DFT results

crystal; space group; theory; result
monoclinic GdTa4O12; Pm, #6; r²SCAN; net magnetization 0.47 Bohr magnetons per atom
VNi2Pt2; C2/m; r²SCAN; "absolute value of the spin moment μS at the V site (SOC included) 0.25 μ_B; absolute value of the spin moment μS at the Ni site (SOC included) 0.45 μ_B; total spin magnetic moment with spin-orbit coupling 0.71 μB per formula unit"